Calculated properties

Q: What does rVV10 give for C6H9N3Se2 in P21, monoclinic (remark: doubtful)?
A: The direction-averaged hole mass mh (harmonic mean) is 1.860 m₀.

Q: What does LDA give for Cs2Sr2AsSb in P4mm, tetragonal (remark: doubtful)?
A: The direction-averaged hole mass mh (harmonic mean) is 1.002 m₀.

Task: estimate the r²SCAN+D3(BJ)-ATM result for C5H8Cl8Ta2O5 in P21/c, monoclinic (remark: doubtful).
Answer: direction-averaged hole mass mh (harmonic mean) 8.738 m₀

Q: What does r2SCAN give for C6H3I3 in P212121 (at 3 GPa)?
A: The direction-averaged hole mass mh (harmonic mean) is 1.174 m₀.